Simulation summary

crystal & system & method & remark & core-level F 1s binding energy (from the vacuum level of the adsorbate-free surface, calibrated to one measured line) [eV] \\
\hline
H–Si(100)(2×1) with one Si–H bond per dimer atom & F atom (bonded to Si of the surface) of adsorbed atomic F, surface coverage 0.85 nm⁻² & PBEsol ΔSCF on r2SCAN+rVV10 geometries & its lab check passed, but had no case like this; a bond of the surface opens & 690.12 \\